Q: What does MS-PBEl give for AlGa₂NP₂ in #119 (remark: doubtful: the cell isn't fully relaxed)?
A: The volume per atom is 17.3 Å³ per atom.